First-principles data

r2SCAN+rVV10 gives a film of CdSnP2(110) [I-42d] on BaSnO3(110) [Pm-3m] an interfacial work of separation of 1.36 J m⁻², a minimum distance across the interface d_min of 2.07 Å and an interface dipole of 0.441 eV.